Calculated properties

Formula & Space group & Case & Method & Remark & Mean electron effective mass [electron masses] \\
\hline
Ga3InSe2S2 & P3m1 & - & TPSS & - & 0.14 \\
Mg2Pb2Li2O5 & P-3m1 & constrained to the Li2Ba2Mg2O5 lattice & DFT-PBE & doubtful & 0.58 \\